Calculated properties

| Crystal | Symmetry | Method | Remark | ΔH_f [eV atom⁻¹] |
|---|---|---|---|---|
| NbAl | P21/m | RPA@r²SCAN | - | -0.32 |
| Sc2InN3 | P2/m | DFT (r2SCAN) | - | -1.42 |
| orthorhombic Y2PtAg | Amm2, no. 38 | DFT-PBEsol | - | -0.78 |
| TaSn | P6/mmm | WC | doubtful: it includes the strain energy of another functional's geometry | 0.01 |